compound; symmetry; case; method; result
Pt5Pd4(001) surface; Immm; 17.5 Å film; DFT-r2SCAN; density of states within about 0.2 eV of the Fermi level 1.831 states/eV per atom
GaAl2PSb2(010) surface; Cm; 8.4 Å film; DFT-PBEsol; electron affinity 4.2 eV